Calculated properties

InAl3AsSb3 [P3m1] was studied in PET-OMat-S (machine-learned potential), where its formation energy equals -0.18 eV/atom.
Within SevenNet-l3i5 (machine-learned potential), monoclinic Ca4GeS3Te2 [#5] (-0.8% uniaxial strain along [100]) is found to have an energy relative to the unstrained cell of 0.346 meV/atom and a uniaxial stress, positive in tension of -0.512 GPa.
triclinic C10H10AgN2S8 [#2] was studied in rVV10, where its volume equals 13.1 Å³/atom.
Within WC, orthorhombic Ge2PbSi [#38] (-1.6% uniaxial strain along [100]) is found to have a calculated band gap of 0.00 eV.
Within DFT (LDA), rhombohedral As4Te3 [#166] is found to have a density of states within about 0.2 eV of the Fermi level of 0.069 states/eV per atom.
Within DFT-PBEsol, rhombohedral lanthanum yttrium boride LaY2B6 [#166] is found to have a volume of 12.5 Å³/atom.
Within N12, orthorhombic vanadium silicide V5Si [#65] (at 5 GPa) is found to have a density of states within about 0.2 eV of the Fermi level of 0.982 states/eV per atom.
tetragonal barium lead telluride BaPbTe2 [#123] was studied in vdW-DF-C09, where its formation energy equals -1.13 eV/atom.